DFT results

Within r2SCAN+rVV10, rock salt GaN with Yb on 33.3% of the cation sites (stress-free, one quasi-random Ga32Yb16N48 cell) is found to have an effective coordination number of Ga of 4.5, a mean bond length of Ga of 2.065 Å, an effective coordination number of Yb of 5.7, a mean bond length of Yb of 2.314 Å, an effective coordination number of N of 4.6 and a mean bond length of N of 2.130 Å.
Within r2SCAN+rVV10, layered hexagonal (held flat) GaN with Sc on 25% of the cation sites (clamped to the wurtzite phase's (0001) plane at -1% biaxial strain, one quasi-random Ga36Sc12N48 cell) is found to have an effective coordination number of Ga of 3.1, a mean bond length of Ga of 1.840 Å, an effective coordination number of Sc of 3.9, a mean bond length of Sc of 2.024 Å, an effective coordination number of N of 3.1 and a mean bond length of N of 1.873 Å.
Within r2SCAN+rVV10, Ga-doped polar orthorhombic ZrO₂ (Pca2₁) with Ga on 6.25% of cation sites and charge-compensating vacancies on 1.56% of O sites ((001) film at -3% biaxial strain, one quasi-random Zr30Ga2O63 cell) is found to have an effective coordination number of Ga of 5.3, a mean bond length of Ga of 1.962 Å, an effective coordination number of Zr of 6.7, a mean bond length of Zr of 2.120 Å, an effective coordination number of O of 3.4 and a mean bond length of O of 2.108 Å.
Sc-doped wurtzite GaN with Sc on 8.33% of cation sites ((0001) film at -2% biaxial strain, one quasi-random Ga44Sc4N48 cell) was studied in r2SCAN+rVV10, where its effective coordination number of Ga equals 4.0, its mean bond length of Ga equals 1.930 Å, its effective coordination number of Sc equals 4.0, its mean bond length of Sc equals 2.043 Å, its effective coordination number of N equals 4.0 and its mean bond length of N equals 1.936 Å.
Within r2SCAN+rVV10, polar orthorhombic (Pca21) Hf0.5Zr0.5O2 with Ga on 6.25% of the cation sites and compensating vacancies on 1.56% of the O sites ((001) film at 0% biaxial strain, one quasi-random Hf15Zr15Ga2O63 cell) is found to have an effective coordination number of Ga of 5.0, a mean bond length of Ga of 1.965 Å, an effective coordination number of Hf of 6.7, a mean bond length of Hf of 2.128 Å, an effective coordination number of Zr of 6.5 and a mean bond length of Zr of 2.136 Å.
La-doped wurtzite Ga₀.₇₅Sc₀.₂₅N with La on 4.17% of cation sites (stress-free, one quasi-random Ga34Sc12La2N48 cell) was studied in r2SCAN+rVV10, where its effective coordination number of Ga equals 4.0, its mean bond length of Ga equals 1.960 Å, its effective coordination number of Sc equals 4.0, its mean bond length of Sc equals 2.084 Å, its effective coordination number of La equals 4.0 and its mean bond length of La equals 2.326 Å.
wurtzite GaN with Be on 4.17% of the cation sites and O on 4.17% of the anion sites (stress-free, one quasi-random Ga46Be2N46O2 cell) was studied in r2SCAN+rVV10, where its effective coordination number of Ga equals 4.0, its mean bond length of Ga equals 1.940 Å, its effective coordination number of Be equals 3.1, its mean bond length of Be equals 1.744 Å, its effective coordination number of N equals 4.0 and its mean bond length of N equals 1.929 Å.
Within r2SCAN+rVV10, rocksalt-structured GaN with substitutional Sc at a cation fraction of 41.7% (stress-free, one quasi-random Ga28Sc20N48 cell) is found to have an effective coordination number of Ga of 5.9, a mean bond length of Ga of 2.143 Å, an effective coordination number of Sc of 6.0, a mean bond length of Sc of 2.199 Å, an effective coordination number of N of 5.9 and a mean bond length of N of 2.164 Å.
Within r2SCAN+rVV10, Sr-Sn codoped zincblende GaN with 8.33% and 8.33% of the cations replaced, respectively (stress-free, one quasi-random Ga40Sr4Sn4N48 cell) is found to have an effective coordination number of Ga of 4.0, a mean bond length of Ga of 1.957 Å, an effective coordination number of Sn of 4.0, a mean bond length of Sn of 2.063 Å, an effective coordination number of Sr of 4.0 and a mean bond length of Sr of 2.382 Å.
In-doped wurtzite GaN with In on 33.3% of cation sites (stress-free, one quasi-random Ga32In16N48 cell) was studied in r2SCAN+rVV10, where its effective coordination number of Ga equals 4.0, its mean bond length of Ga equals 1.960 Å, its effective coordination number of In equals 4.0, its mean bond length of In equals 2.130 Å, its effective coordination number of N equals 3.8 and its mean bond length of N equals 1.999 Å.
Within r2SCAN+rVV10, rocksalt-structured GaN with substitutional Hf (18.8% of cation sites) and charge-compensating cation vacancies (6.25% of cation sites) (stress-free, one quasi-random Ga36Hf9N48 cell) is found to have an effective coordination number of Ga of 5.3, a mean bond length of Ga of 2.091 Å, an effective coordination number of Hf of 5.8, a mean bond length of Hf of 2.170 Å, an effective coordination number of N of 5.2 and a mean bond length of N of 2.112 Å.
Within r2SCAN+rVV10, layered hexagonal GaN alloyed with B (16.7% of the cation sublattice), flat layers imposed (clamped to the wurtzite phase's (0001) plane at -3% biaxial strain, one quasi-random Ga40B8N48 cell) is found to have an effective coordination number of Ga of 3.2, a mean bond length of Ga of 1.849 Å, an effective coordination number of B of 3.0, a mean bond length of B of 1.466 Å, an effective coordination number of N of 2.5 and a mean bond length of N of 1.696 Å.
Within r2SCAN+rVV10, Ga–Sc co-doped polar o-phase Hf₀.₅Zr₀.₅O₂ (Pca2_1) with Ga on 3.12% and Sc on 3.12% of cation sites, compensated by vacancies on 1.56% of O sites (stress-free, one quasi-random Hf15Zr15GaScO63 cell) is found to have an effective coordination number of Ga of 4.4, a mean bond length of Ga of 1.935 Å, an effective coordination number of Hf of 6.7, a mean bond length of Hf of 2.132 Å, an effective coordination number of Zr of 6.6 and a mean bond length of Zr of 2.138 Å.
Within r2SCAN+rVV10, B-substituted GaN in the zinc blende structure, with a B cation site fraction of 4.17% (stress-free, one quasi-random Ga46B2N48 cell) is found to have an effective coordination number of Ga of 4.0, a mean bond length of Ga of 1.941 Å, an effective coordination number of B of 4.0, a mean bond length of B of 1.652 Å, an effective coordination number of N of 3.8 and a mean bond length of N of 1.916 Å.
Within r2SCAN+rVV10, Nd-doped wurtzite GaN with Nd on 4.17% of cation sites (stress-free, one quasi-random Ga46Nd2N48 cell) is found to have an effective coordination number of Ga of 4.0, a mean bond length of Ga of 1.949 Å, an effective coordination number of Nd of 4.0, a mean bond length of Nd of 2.270 Å, an effective coordination number of N of 3.9 and a mean bond length of N of 1.952 Å.
Within r2SCAN+rVV10, layered hexagonal Ga₀.₇₅Sc₀.₂₅N alloyed with Lu (16.7% of the cation sublattice), flat layers imposed (stress-free, one quasi-random Ga28Sc12Lu8N48 cell) is found to have an effective coordination number of Ga of 3.9, a mean bond length of Ga of 2.007 Å, an effective coordination number of Lu of 4.8, a mean bond length of Lu of 2.205 Å, an effective coordination number of Sc of 4.7 and a mean bond length of Sc of 2.135 Å.
wurtzite GaN with Ca on 12.5% of the cation sites and compensating vacancies on 4.17% of the N sites (stress-free, one quasi-random Ga42Ca6N46 cell) was studied in r2SCAN+rVV10, where its effective coordination number of Ga equals 3.9, its mean bond length of Ga equals 1.949 Å, its effective coordination number of Ca equals 3.3, its mean bond length of Ca equals 2.270 Å, its effective coordination number of N equals 3.8 and its mean bond length of N equals 1.960 Å.
layered hexagonal Al₀.₆₇Sc₀.₃₃N alloyed with Ga (50% of the cation sublattice), flat layers imposed (stress-free, one quasi-random Ga24Sc16Al8N48 cell) was studied in r2SCAN+rVV10, where its effective coordination number of Ga equals 4.2, its mean bond length of Ga equals 2.003 Å, its effective coordination number of Al equals 4.2, its mean bond length of Al equals 1.970 Å, its effective coordination number of Sc equals 4.7 and its mean bond length of Sc equals 2.121 Å.
Within r2SCAN+rVV10, Mg-Ti codoped zincblende GaN with 4.17% and 4.17% of the cations replaced, respectively (stress-free, one quasi-random Ga44Mg2Ti2N48 cell) is found to have an effective coordination number of Ga of 4.0, a mean bond length of Ga of 1.945 Å, an effective coordination number of Ti of 4.0, a mean bond length of Ti of 1.923 Å, an effective coordination number of Mg of 4.0 and a mean bond length of Mg of 2.033 Å.
Within r2SCAN+rVV10, tetragonal (P42/nmc) ZrO2 with Ga on 3.12% of the cation sites and Nb on 3.12% of the cation sites (stress-free, one quasi-random Zr30GaNbO64 cell) is found to have an effective coordination number of Ga of 4.0, a mean bond length of Ga of 1.898 Å, an effective coordination number of Zr of 6.6, a mean bond length of Zr of 2.149 Å, an effective coordination number of Nb of 4.5 and a mean bond length of Nb of 1.940 Å.
Nd-doped wurtzite GaN with Nd on 25% of cation sites (stress-free, one quasi-random Ga36Nd12N48 cell) was studied in r2SCAN+rVV10, where its effective coordination number of Ga equals 3.9, its mean bond length of Ga equals 1.970 Å, its effective coordination number of Nd equals 4.0, its mean bond length of Nd equals 2.317 Å, its effective coordination number of N equals 3.5 and its mean bond length of N equals 1.999 Å.
Within r2SCAN+rVV10, rocksalt-structured GaN with substitutional In at a cation fraction of 16.7% (stress-free, one quasi-random Ga40In8N48 cell) is found to have an effective coordination number of Ga of 5.8, a mean bond length of Ga of 2.121 Å, an effective coordination number of In of 5.9, a mean bond length of In of 2.234 Å, an effective coordination number of N of 5.8 and a mean bond length of N of 2.136 Å.
layered hexagonal (held flat) GaN with Mg on 12.5% of the cation sites and compensating vacancies on 4.17% of the N sites (stress-free, one quasi-random Ga42Mg6N46 cell) was studied in r2SCAN+rVV10, where its effective coordination number of Ga equals 3.8, its mean bond length of Ga equals 1.960 Å, its effective coordination number of Mg equals 3.7, its mean bond length of Mg equals 2.049 Å, its effective coordination number of N equals 3.9 and its mean bond length of N equals 1.968 Å.
Gd-doped wurtzite GaN with Gd on 33.3% of cation sites ((0001) film at -3% biaxial strain, one quasi-random Ga32Gd16N48 cell) was studied in r2SCAN+rVV10, where its effective coordination number of Ga equals 4.0, its mean bond length of Ga equals 1.955 Å, its effective coordination number of Gd equals 4.0, its mean bond length of Gd equals 2.246 Å, its effective coordination number of N equals 3.5 and its mean bond length of N equals 2.001 Å.
La-doped wurtzite GaN with La on 33.3% of cation sites ((0001) film at +3% biaxial strain, one quasi-random Ga32La16N48 cell) was studied in r2SCAN+rVV10, where its effective coordination number of Ga equals 3.9, its mean bond length of Ga equals 1.997 Å, its effective coordination number of La equals 4.1, its mean bond length of La equals 2.402 Å, its effective coordination number of N equals 3.2 and its mean bond length of N equals 2.038 Å.
Within r2SCAN+rVV10, layered hexagonal (held flat) Ga0.75Sc0.25N with compensating vacancies on 4.17% of the cation sites and compensating vacancies on 4.17% of the N sites (stress-free, one quasi-random Ga34Sc12N46 cell) is found to have an effective coordination number of Ga of 3.9, a mean bond length of Ga of 1.974 Å, an effective coordination number of Sc of 4.2, a mean bond length of Sc of 2.128 Å, an effective coordination number of N of 3.9 and a mean bond length of N of 2.007 Å.